DFT results

r2SCAN gives orthorhombic YBiF6 (yttrium bismuth fluoride) [No. 31] a heat of formation of -3.54 eV per atom.

r2SCAN gives trigonal Rh-Ga-Sn compound Rh2GaSn2 [No. 164] a theoretical density of 9.44 g/cc, a decomposition energy (negative if stable) of 43 meV per atom, an E_coh per atom of 4.54 eV per atom and a total density of states (TDOS) at EF of 0.22 per eV per atom.

As measured, Ir on Si has a Schottky barrier for electrons of 0.77 eV (300 K, n-type). Our DFT code (PBE) gives Si(110) with an overlayer of Ir an n-type Schottky barrier height of 0.707 eV, a log₁₀(midgap DOS) of 14.46 per eV and cm² and an ideal work of separation of 6.07 J/m².

r2SCAN gives a H_{i} center in hexagonal Dy-Pd-Tl compound DyPdTl [No. 189] (remark: 4f moments left out) an Eb of one added H atom of 0.39 eV, a relaxation volume of one H interstitial of 3.3 Å^3 and a change in total cell magnetisation on addition of one hydrogen atom of 0.00 μB.

VASP (PBEsol) predicts that GaAs with 40% GaP, doped with 10^18.7 cm⁻³ Be, grown at 600 °C with anion share 0.7 (remark: in holes, at the solubility limit) has a log₁₀ of the upper limit on doping in cm⁻³ of 20.24.

As measured, Li3PO4 (γ, Pnma) has a band gap of 8.0 eV (single crystal). r2SCAN+rVV10 predicts that hexagonal Li3PO4 [No. 186] has a theoretical Eg of 6.34 eV.

HSE06 predicts that Sr2PBr [R-3m] has a theoretical smallest direct band-gap energy Eg,dir of 2.36 eV.

VASP (PBEsol with hybrid band edges) predicts that the 4H polytype of SiC containing 10^17.7 Al dopant atoms/cm³ after 2000 °C growth in a 10^−1 bar hydrogen ambient with anion share 0.5 followed by annealing at 1200 °C (remark: hydrogen from H2 or its compound with the anion, whichever gives it the lower chemical potential) has a log10 of the free hole concentration p in cm⁻³ of 15.65, a common logarithm of the compensating charge per cubic centimetre of 14.91, a solid solubility as log10(atoms/cm³) of 20.01 and a supersaturation of the dopant of -1.61 eV.

r2SCAN gives rhombohedral LaTh3N5 (lanthanum thorium nitride) [No. 160] a heat of formation of -1.71 eV per atom.

Our DFT code (r2SCAN) predicts that phosphorus-doped ZnTe with a dopant concentration of 10^19.86 cm⁻³, grown at 1000 °C with anion share 0.5 and a hydrogen partial pressure of 10^0 bar has a log10 of the free hole concentration p in cm⁻³ of 19.86, a common logarithm of the compensating charge per cubic centimetre of 14.1, a solid solubility as log10(atoms/cm³) of 20.16 and a supersaturation of the dopant of -0.171 eV.

VASP (PBEsol with hybrid band edges) gives C-doped GaP (10^17 cm⁻³) grown at 900 °C with an anion share of 0 a log10 of the free hole concentration p in cm⁻³ of 16.98, an acceptor level measured from the valence-band edge of 0.0392 eV, a common logarithm of the compensating charge per cubic centimetre of 12.58, a solid solubility as log10(atoms/cm³) of 16.01 and a supersaturation of the dopant of 0.393 eV.

VASP (PBE) predicts that solute Bi in host Ag (T = 350 °C, +0.4 GPa applied) (remark: positive pressure is hydrostatic tension) has a vacancy-impurity binding energy EB of 0.277 eV, a solute relaxation volume of 13.3 Å^3, a jump-rate prefactor of 1.73 THz and a log₁₀ D_solute (cm²/s) of -11.34.